DFT results

AlB$_{3}$P$_{4}$ (space group #160) by SCAN (remark: doubtful: it includes the strain energy of another functional's geometry) -> formation energy -0.3 eV/atom